First-principles data

Crystal  Space group  Case  Method  Remark  Result
tetradymite-type Bi$_{2}$SeTe$_{2}$  R$\bar{3}$m  two-dimensional crystal, layer number N = 1  DFT (r2SCAN)  -  valence band maximum below the vacuum level 5.63 eV
Hg$_{2}$GeO$_{4}$  Fddd  two-dimensional crystal, layer number N = 1  PBE+D3(BJ)  doubtful  CBM effective mass 0.62 m₀
ordered Ge$_{1.5}$Si$_{1.5}$N$_{4}$  Pm  bismuth at the germanium position (Bi$_\text{Ge}$) (site 3 of 3), 1/6 substitution  DFT (r2SCAN)  -  net spin magnetization integrated over the cell 1 Bohr magnetons; highest spin moment of any atom 0.216 Bohr magnetons
GaAl$_{2}$P$_{2}$As  Imm2  (010)-oriented surface, 17.8 Å slab  DFT (PBEsol)  -  valence band maximum below the vacuum level 5.32 eV
SiGe$_{2}$N$_{4}$  P2$_{1}$/m  (010)-oriented surface, 7.6 Å slab  PBE0@PBE  -  calculated direct gap E$_{g}$,dir 3.032 eV
15R-ZnS  R3m  Au substituting for Zn (site 4 of 5), 20% Au  DFT (PBEsol)  -  lattice constant a 3.808 Å; cell parameter along the c axis 47.09 Å; average distance from the dopant site to its 4 nearest neighbors 2.396 Å; relative change in volume per atom 2.433 %
HfSn$_{3}$Si$_{2}$Ge$_{2}$O$_{16}$  Pmm2  -  vdW-DF-cx  -  CBM effective mass 0.26 m₀
phenacite-type Ge$_{3}$N$_{4}$  -  (0001)-oriented surface, 6.2 Å slab  HSE06@PBE  -  valence band maximum below the vacuum level 7.05 eV
Sc$_{3}$C$_{2}$F  P$\bar{3}$m1  (11$\bar{2}$0)-oriented surface, 5.0 Å slab  rSCAN  -  valence band maximum below the vacuum level 3.58 eV
TiNb$_{2}$Mo$_{4}$  Cm  tin at the niobium position (Sn$_\text{Nb}$) (14-fold site), 1/8 substitution  DFT (PBEsol)  -  near-Fermi-level density of states (DOS, window half-width ≈ 0.4 eV) 0.784 states/eV per atom
Hf6C5  C2/m  Cl substituting for C (site 3 of 3), 6.67% Cl  DFT (r2SCAN)  -  lattice constant a 5.743 Å; cell parameter along the b axis 9.895 Å; cell parameter along the c axis 5.720 Å; average distance from the dopant site to its 6 nearest neighbors 2.498 Å; relative change in volume per atom 1.926 %
PbZnS$_{2}$  Cm  (010)-oriented surface, 3.8 Å slab  PBE0@PBE  doubtful: the cells may differ in a second way, such as a distortion that only some of them made, so their differences needn't come from the stated change  calculated VBM–CBM gap 4.24 eV